Calculated properties

According to Stillinger-Weber (force field), Cd2SSe (Cm, no. 8) (+0.5% biaxial strain parallel to (100)) has a total energy per atom referenced to zero strain of 0.462 meV/atom and an average in-plane stress (σ_xx + σ_yy)/2 (tensile > 0) of 0.567 GPa. At the MACE-MPA-0 (machine-learned potential) level, HfMoN2 (P-6m2, no. 187) (sheared by +1.5% between the [11-20] and [0001] axes) shows a total energy per atom referenced to zero strain of 0.794 meV/atom and a shear stress σ_s of 1.534 GPa. At the Stillinger-Weber (force field) level, a two-dimensional crystal of WMoTe4 (+1.6% in-plane biaxial strain) shows a total energy per atom referenced to zero strain of 5.973 meV/atom and an avg. in-plane σ_2D (tension > 0) of 1.573 N/m. According to SevenNet-0 (machine-learned potential), AuSn2Sb2 (Aea2) (-2% biaxial strain in the (001) plane) has a total energy per atom referenced to zero strain of 1.813 meV/atom and an average in-plane stress (σ_xx + σ_yy)/2 (tensile > 0) of -0.486 GPa. According to SevenNet-l3i5 (machine-learned potential), NbRu3O8 (Cmmm, no. 65) ((100) in-plane biaxial strain of +2%, no out-of-plane cell relaxation) has a total energy per atom referenced to zero strain of 15.17 meV/atom and an average in-plane stress (σ_xx + σ_yy)/2 (tensile > 0) of 10.05 GPa. At the SevenNet-0 (machine-learned potential) level, MgHg3S3Se (Pm) (-1% biaxial strain in the (001) plane) shows a total energy per atom referenced to zero strain of 0.992 meV/atom and an average in-plane stress (σ_xx + σ_yy)/2 (tensile > 0) of -0.597 GPa. According to GGA-PBE, Y2ScInN4 (C2/m, no. 12) (+1% biaxial strain parallel to (100)) has a total energy per atom referenced to zero strain of 2.954 meV/atom and an average in-plane stress (σ_xx + σ_yy)/2 (tensile > 0) of 3.607 GPa. At the GGA-PBE level, TaMoCo2 (Cmmm) (+1.2% shear strain between [001] and [100]) shows a total energy per atom referenced to zero strain of 0.156 meV/atom and a shear stress σ_s of 0.286 GPa. At the GGA-PBEsol level, GeSi3O8 (C2, no. 5) ((001) in-plane biaxial strain of +1.6%, no out-of-plane cell relaxation) shows a total energy per atom referenced to zero strain of 0.678 meV/atom and an average in-plane stress (σ_xx + σ_yy)/2 (tensile > 0) of 0.792 GPa. According to PW91, InAl3O6 (Cm, no. 8) (+1% biaxial strain parallel to (001)) (remark: doubtful: it includes the strain energy of another functional's geometry) has a total energy per atom referenced to zero strain of 2.286 meV/atom. At the PET-OMAD-S (machine-learned potential) level, Ta2WCN2 (Amm2, no. 38) (ε = +3% along [010], all other strain components zero) shows a total energy per atom referenced to zero strain of 16.93 meV/atom and a uniaxial tensile stress (negative in compression) of 15.32 GPa. At the LDA level, nevskite (bismuth monoselenide) (+1% biaxial strain parallel to (0001)) shows a total energy per atom referenced to zero strain of 1.392 meV/atom and an average in-plane stress (σ_xx + σ_yy)/2 (tensile > 0) of 0.810 GPa. According to WC, InGaAsP (Cm, no. 8) (-3% biaxial strain parallel to (010)) has a total energy per atom referenced to zero strain of 18.82 meV/atom and an average in-plane stress (σ_xx + σ_yy)/2 (tensile > 0) of -4.160 GPa. According to non-SCC DFTB (tight binding), alpha-quartz SiO2 (P3221) (+2.25% uniaxial strain along [0001]) has a total energy per atom referenced to zero strain of 1.311 meV/atom and a uniaxial tensile stress (negative in compression) of 1.508 GPa. At the PET-MAD-S 1.6 (machine-learned potential) level, Ir3Ge7 (Im-3m) (-0.5% uniaxial strain along [001]) shows a total energy per atom referenced to zero strain of 0.209 meV/atom and a uniaxial tensile stress (negative in compression) of -0.891 GPa. According to PET-OMAD-S (machine-learned potential), MgHgS2 (R3m, no. 160) (-2.4% biaxial strain parallel to (0001)) has a total energy per atom referenced to zero strain of 8.151 meV/atom and an average in-plane stress (σ_xx + σ_yy)/2 (tensile > 0) of -2.270 GPa.